Simulation summary

formula & space group & method & ΔE$_f$ [eV per atom] \\
\hline
Ag$_2$ZrSeTe$_2$ & Cmc2$_1$ & PET-OMat-S (machine-learned potential) & -0.51 \\
RhAl$_3$ & P6$_3$/mmc & r²SCAN & -0.70 \\
NiCuP$_2$ & P$\bar{3}$m1 & GAM & 0.09 \\
CaCuF$_6$ & R$\bar{3}$ & r2SCAN+D3(BJ)-ATM & -2.36 \\